We ran GLLB-SC on tetragonal ordered AlAs₀.₅P₀.₅ (space group P4̄m2) (3/3 superlattice) and found that its calculated E_gap is 2.47 eV.
When tetragonal TaYO₄ (space group I4̄m2) is calculated with DFT-PBE (remark: doubtful), the hole effective mass (harmonic mean over directions) is 2.916 mₑ.
When SnSiO4 (space group I-4) is calculated with DFT-PBE, the average volume per atom is 18.5 Å³ per atom.
When trigonal VMoS₂Se₂ (space group P3m1) is calculated with rev-vdW-DF2, the average volume per atom is 18.8 Å³ per atom.